* La₅CaS₈ (I-4): r2SCAN meta-GGA E_f -2.5 eV atom⁻¹
* Ac₂NdCs₃Te₆ (C2/m): r2SCAN+rVV10 E_f -1.7 eV atom⁻¹
* ordered Mg₁.₅Zn₀.₅Ag₃ (P2₁/m): r2SCAN meta-GGA E_f -0.1 eV atom⁻¹
* K₃EuP₂O₈ (P2₁/m): r2SCAN meta-GGA E_f -2.7 eV atom⁻¹
* Ac₂PbBr₂ (R-3m): r2SCAN+rVV10 E_f -1.6 eV atom⁻¹
* Al₅AgTe₈ (P-42m): r2SCAN+rVV10 E_f -0.5 eV atom⁻¹
* Rb3Ca2UTe6 (C2/m): r2SCAN+rVV10 E_f -1.4 eV atom⁻¹
* Rh₂CrNa₃Se₆ (C2/m): r2SCAN meta-GGA E_f -0.9 eV atom⁻¹
* Sr2YMn2O7 (P21/m): r2SCAN+U E_f -2.9 eV atom⁻¹
* PtZn2Al (Pmmn): r2SCAN meta-GGA E_f -0.5 eV atom⁻¹
* Y2Co2IrB6 (Cmmm): r2SCAN meta-GGA E_f -0.6 eV atom⁻¹
* Np₂Al₂O₅ (P4/mmm): r2SCAN meta-GGA E_f -3.1 eV atom⁻¹